Simulation summary

C12H6N4O2S2 (P2_1/c, #14) / r²SCAN+rVV10 / electrons per atom (filled shells, C 2p) 2.5 / band centre from the valence band top (filled shells, C 2p) -5.22 eV / electrons per atom (filled shells, H 1s) 0.7 / band centre from the valence band top (filled shells, H 1s) -6.48 eV / electrons per atom (filled shells, O 2p) 3.9 / band centre from the valence band top (filled shells, O 2p) -6.50 eV
Cs2PbF6 (P-3m1, #164) / r2SCAN / electrons per atom (filled shells, F 2p) 5.6 / band centre from the valence band top (filled shells, F 2p) -0.68 eV